DFT results

* monoclinic HfO2 in P21/c, Nb on Hf's site next to Zr on Hf's site: PBE0 binding energy of the complex (positive = bound) for Nb_Hf⁺ + Zr_Hf⁰ -> (Nb_Hf–Zr_Hf)⁺ 0.01 eV, binding energy of the complex (positive = bound) for Nb_Hf⁰ + Zr_Hf⁰ -> (Nb_Hf–Zr_Hf)⁰ 0.01 eV, binding energy of the complex (positive = bound) for Nb_Hf⁻ + Zr_Hf⁰ -> (Nb_Hf–Zr_Hf)⁻ 0.03 eV